DFT results

Calculations on the (010) surface of Bi2Sb2Se3Te3 [Cm] (4.2 Å film) with PBE yield a calculated smallest direct gap of 1.681 eV.

With LDA, we obtain for the GaAl4P5 (100) surface [Imm2, orthorhombic] (3.9 Å thick film) a calculated smallest direct gap of 2.190 eV.

With r²SCAN+D3(BJ), we obtain for an atomically thin sheet of BiSb3Se4Te2 [Pm, monoclinic] (2L) a calculated smallest direct gap of 0.819 eV.

As measured, bulk Al4SiO8 (mullite, Pbam) has a band gap of 7.7 eV (single crystal, 2:1-mullite). Calculations on the (001) surface of Al4SiO8 [C2/m] (7.4 Å film) with LDA yield a calculated smallest direct gap of 2.231 eV.